Simulation summary

At the SCAN level, digallium trisulfide (Ga2S3) (Imm2, #44) shows a calculated electronic band gap of 1.9 eV. Experimentally, Ga2S3 (α, monoclinic, Cc) has an optical gap of 3.44 eV.
According to GGA-PBEsol, manganese diboride (MnB2) (P6/mmm, #191) (+2.25% biaxial strain in the (0001) plane) has an a-axis lattice constant of 3.057 Å, a unit cell dimension c of 2.844 Å, a ρ_calc of 5.523 g/cm³, an average nearest-neighbour interatomic distance of 1.932 Å, a minimum first-shell distance around Mn of 2.267 Å and a longest Mn–neighbour distance in the first coordination sphere of 2.267 Å. When unstrained MnB2 (C32, P6/mmm) is measured, a = 3.008 Å. When unstrained MnB2 (hexagonal, P6/mmm) is measured, the density is 5.34 g/cm³ (theoretical density from lattice).
At the B3PW91 level, MoSeTe (P63mc, #186) (+1% biaxial strain in the (0001) plane) shows a calculated E_g (direct) of 2.153 eV.
At the GGA-PBEsol level, Pb3Si5 (Pmm2, #25) (on the lattice of Sn3Si5) shows a calculated electronic band gap of 0.0 eV.
According to r²SCAN, a sheet of Cr2I2ClBr3 (+0.5% biaxial strain in its plane) has a magnetic moment per atom of 0.8 μ_B/atom.
At the GGA-PBEsol level, Fe9CoPt2 (P2/m, #10) (+2.4% shear strain between [001] and [010]) shows an average nearest-neighbour interatomic distance of 2.451 Å, a minimum first-shell distance around Fe of 2.396 Å and a longest Fe–neighbour distance in the first coordination sphere of 3.177 Å.
At the PET-OMat-S (machine-learned potential) level, Fe3Co10Pt (P3m1, #156) (-2% biaxial strain in the (0001) plane) shows a cell volume per atom of 11 Å³ per atom.
According to BLYP, La3Co2 (R-3, #148) has an E_form of 0.0 eV/atom.